First-principles data

With DFT-HSE06, we obtain for Hf3RhCo2Al3 (P-62m, #189) (remark: doubtful: it relaxed to a cell whose proportions differ from the given one's by over 8%) an energy of formation of -0.60 eV per atom. With DFT-r2SCAN, we obtain for Sn2Ge3Si3 (Amm2) a lattice constant a of 4.107 Å, a lattice constant b of 8.193 Å, a lattice constant c of 11.67 Å, a density of 4.564 g/cm³ and a mean distance to the nearest neighbour of 2.481 Å. With PBEsol+U, we obtain for CaMg6Lu (P-6m2, #187) a bulk modulus of 37 GPa. Calculations on C8H6N2O2S4 (P-1, #2) (at 4 GPa) with r2SCANh yield a computed smallest direct gap of 1.434 eV. Calculations on NbMo3Se6Te2 (P3m1, #156) (at 4 GPa) with r2SCAN+D3(BJ) yield a density of states within about 0.4 eV of the Fermi level of 0.275 states/eV per atom. Calculations on Mn2B (dimanganese boride) (I4/mcm, #140) (+3% biaxial strain in the (001) plane, other dimensions held) with DFT (LDA) yield a density of states within about 0.2 eV of the Fermi level of 0.844 states/eV per atom. With r2SCAN+SOC, we obtain for In3AuAl3Ge2 (P-62m, #189) (+2.4% biaxial strain in the (10-10) plane, other dimensions held) a density of states within about 0.2 eV of the Fermi level of 0.360 states/eV per atom. Calculations on ZnSnS (P3m1, #156) with MS2 yield a density of states within about 0.2 eV of the Fermi level of 0.332 states/eV per atom and a mean Fermi velocity of 8.528 10⁵ m/s. Calculations on AgAlO2 (silver aluminate) (Pna2_1, #33) with DFT-HSE06 yield an onset of strong absorption (10 per μm) of 5.005 eV, a reflectance at 589 nm of 9.359 %, a refractive index at 589 nm of 1.881, an extinction coefficient at 589 nm of 0.000, a refractive index at 193 nm of 2.103 and an extinction coefficient at 193 nm of 0.479. Calculations on Sc2FeCo3 (R-3m, #166) (+1.6% biaxial strain in the (0001) plane) with MACE-MPA-0 (machine-learned potential) yield a volume of 14.1 Å³ per atom. With HISS, we obtain for NbPt2Ni (I4/mmm, #139) (remark: without LO-TO splitting) a top optical phonon of 214 cm⁻¹. Calculations on CdBeZn2S4 (I-42m, #121) with HSE06+BSE yield a reflectance at 589 nm of 18.94 % and a refractive index at 589 nm of 2.541. With SevenNet-0 (machine-learned potential), we obtain for ScTaO4 (scandium tantalate) (Cmmm, #65) (-1% uniaxial strain along [010]) an energy relative to the unstrained cell of 0.884 meV/atom and a uniaxial stress, positive in tension of -2.352 GPa. Calculations on CdZn2Se2Te (P3m1) with DFT-PBEsol yield an energy of formation of -0.50 eV per atom. With PET-OMat-S (machine-learned potential), we obtain for TmMn2Sn2 (I4/mmm, #139) a bulk modulus of 59 GPa. With DFT-PBEsol, we obtain for Cd2InSbO6 (R3, #146) (on the lattice of Mg2InSbO6) a computed band gap of 1.41 eV. With MEAM (force field), we obtain for TiNiAl6 (C2, #5) (-1.6% uniaxial strain along [100]) a volume of 15.2 Å³ per atom. Calculations on IrRh2Pt12 (I4/m, #87) with SevenNet-0 (machine-learned potential) yield a volume of 15.5 Å³ per atom. Calculations on Zr4PSe5 (C2/m, #12) (+0.8% biaxial strain in the (001) plane) with DFT (LDA) yield a density of states within about 0.2 eV of the Fermi level of 0.357 states/eV per atom. Calculations on VPO5 (vanadyl phosphate) (C2/c, #15) with DFT-PBEsol yield a transverse speed of sound in a polycrystal of 4.139 km/s and an elastic Debye temperature of 605.3 K. With DFT-PBEsol, we obtain for Mg4HgTe5 (R-3m, #166) (at 4 GPa) a volume of 24.5 Å³ per atom. Calculations on MgCdGe (F-43m) (+2.25% uniaxial strain along [111], other dimensions held) with PET-OMAD-S (machine-learned potential) yield an energy relative to the unstrained cell of 2.850 meV/atom and a uniaxial stress, positive in tension of 1.875 GPa. With HISS, we obtain for NbCrPt6 (P-6m2, #187) a computed band gap of 0.00 eV. With WC, we obtain for Cu2CdSiTe4 (Ama2, #40) a computed band gap of 0.22 eV.